With r²SCAN+rVV10, we obtain for nitrosyl tetrafluoroborate in Pnma a shear modulus of 11 GPa and a Young's modulus of 30 GPa.

With r2SCAN meta-GGA, we obtain for LaGaGeO5 in P-1 a shear modulus of 51 GPa and a Young's modulus of 136 GPa.